Simulation summary

Formula & Space group & Functional & Theoretical smallest valence-to-conduction band gap at the same k-point [eV] \\
\hline
In4AlGaAs4Sb2 & P1 & M06-SX & 0.519 \\